Calculated properties

compound & case & functional & remark & result \\
\hline
clean W(110) surface & reaction C6H6N* + NH3 → aniline + NH2* at a full inhibitor layer of aniline (bound by aniline → C6H6N* + ½ H2; 2.7 per nm²), lateral cell area 1.48 nm², under 10 Pa of gas & transition-state theory on optB88-vdW//r2SCAN+rVV10 & r2SCAN+rVV10 missed its lab check on layers' densities and losses; includes a rearrangement of the surface; the loss may only thin the layer & common logarithm of the net per-site reaction rate in s⁻¹ at 150 °C, competition from other reactions ignored -7.6; common logarithm of the net per-site reaction rate in s⁻¹ at 250 °C, competition from other reactions ignored -4.8; common logarithm of the net per-site reaction rate in s⁻¹ at 350 °C, competition from other reactions ignored -3.1; common logarithm of the net per-site reaction rate in s⁻¹ at 450 °C, competition from other reactions ignored -2.3 \\
a-SiO$_2$ (4.1 OH/nm²) & reaction O-[C3H9Si]* + NiCp2 → O-Ni(C5H5)* + [C3H9Si]C5H5 (NiCp2 = bis(cyclopentadienyl)nickel) at a full inhibitor layer of (dimethylamino)trimethylsilane (bound by SiMe3(NMe2) + H* → SiC3H9* + C2H7N; 2.8 per nm²), less one molecule per cell,, slab cell with a surface area of 1.45 nm² & ωB97M-V//r2SCAN+rVV10 & not checked against measurements; one patch of a glass that a learned potential made; the slab has a lower form & reaction energy with the products still adsorbed, referenced to the separated reactants 1.47 eV \\
a-HfO$_2$ (6.7 OH/nm²) & reaction [C4H9S]* + Y(MeCp)3 → MeCp* + [C4H9S]Y(MeCp)2 (Y(MeCp)3 = tris(methylcyclopentadienyl)yttrium) at a full inhibitor layer of butanethiol (bound by BuSH + OH* → C4H9S* + H2O; 3.3 per nm²), slab cell with a surface area of 1.19 nm² & r2SCAN+rVV10 & not checked against measurements; one patch of a glass that a learned potential made & overall reaction energy, separated reactants to separated products 1.12 eV \\
clean TiN(100) surface & reaction Mo(cht)(CO)3 → C10H7MoO3* + H* (by C-H scission, on the surface's metal atoms; Mo(cht)(CO)3 = tricarbonyl(cycloheptatriene)molybdenum) at a full inhibitor layer of acetylacetone (enol) (bound by Hacac → C5H7O2* + ½ H2; 3.4 per nm²), slab cell with a surface area of 1.78 nm² & optB88-vdW//r2SCAN+rVV10 & not checked against measurements; from a constrained structure, not a true saddle & TS energy relative to separated reactants 4.35 eV; ΔE$_{TS}$, inhibited minus uninhibited surface, each at its best site 4.80 eV \\
Ru(0001)-(2×2)-O (0.25 ML, hcp sites) & reaction Ru(EtCp)2 → C14H17Ru* + H* (by C-H scission, with the H going to the surface's O; Ru(EtCp)2 = bis(ethylcyclopentadienyl)ruthenium) at a full inhibitor layer of aniline (bound by aniline → C6H6N* + ½ H2; 4.0 per nm²), less one molecule per cell,, slab cell with a surface area of 1.76 nm² & r2SCAN+rVV10 & not checked against measurements & reaction energy with the products still adsorbed, referenced to the separated reactants -0.06 eV \\
clean Cu(110) surface & reaction [C6H5N]H* + Hf(NMe2)4 → [C6H5N]Hf(NMe2)3* + HNMe2 (Hf(NMe2)4 = tetrakis(dimethylamido)hafnium) at a full inhibitor layer of aniline (bound by aniline → C6H6N* + ½ H2; 3.7 per nm²), less one molecule per cell,, lateral cell area 1.08 nm², under 10 Pa of gas & transition-state theory on rev-vdW-DF2//r2SCAN+rVV10 & not checked against measurements; with estimated vibrations & base-10 logarithm of the unimolecular rate constant from the adsorbed state in s⁻¹ at 250 °C 5.3 \\